First-principles data

Compound & Symmetry & Case & Method & Remark & Result \\
\hline
hcp Cu & P63/mmc & (0001) surface, 19.1 Å film & rSCAN & - & density of states within about 0.2 eV of the Fermi level 0.330 states/eV per atom \\
beta-brass (CuZn) & - & Li dopant on a Zn site, 25% Li-doped & MS2 & - & density of states within about 0.4 eV of the Fermi level 0.264 states/eV per atom \\
TaSSe & R3m, no. 160 & sheet, 3-layer & PBE+D3(BJ) & - & density of states within about 0.2 eV of the Fermi level 0.760 states/eV per atom \\
CuO & P42/mmc, no. 131 & (101) facet, 5.1 Å thin film & GGA-PBEsol & doubtful: it includes the strain energy of another functional's geometry & surface energy 0.71 J/m2 \\
CdZnO2 & P3m1, no. 156 & N dopant on an O site (next to 4 Zn), substituted fraction x = 1/16 & PBEsol+D3 & - & net spin moment of the cell 0.943 μB; largest spin moment on one atom 0.419 μB \\
MoSiC2 & P3m1, no. 156 & Nb dopant on a Mo site (site 1 of 2), substituted fraction x = 1/8 & GGA-PBE & - & density of states within about 0.4 eV of the Fermi level 0.372 states/eV per atom \\
MoNbS2Se2 & P3m1, no. 156 & neutral Mo-site vacancy, 24-atom supercell & PBEsol+D3(BJ)-ATM+SOC & - & density of states within about 0.4 eV of the Fermi level 0.578 states/eV per atom \\
MgCdS2 & R3m, no. 160 & As dopant on a S site (next to 1 Cd and 3 Mg), substituted fraction x = 1/14 & PBE+D3(BJ) & - & net spin moment of the cell 1 μB; largest spin moment on one atom 0.488 μB \\
Hf2GeSiO8 & I-4, no. 82 & neutral O-site vacancy (next to 1 Ge), 24 atoms per supercell, pure elements as reference & MACE-MPA-0 (machine-learned potential) & - & defect formation energy 4.18 eV \\
Cd2HgTe3 & I-4m2, no. 119 & - & GGA-PBEsol & - & lattice constant a 4.617 Å; lattice constant c 19.43 Å \\
beta-Ge3N4 & P63/m, no. 176 & neutral N-site vacancy (site 2 of 2), 28-atom supercell & DFT-LDA & doubtful & net spin moment of the cell 0.444 μB; largest spin moment on one atom 0.053 μB \\
Cd6S5Se & Cm & - & GGA-PBEsol & - & energy of formation -0.61 eV/atom \\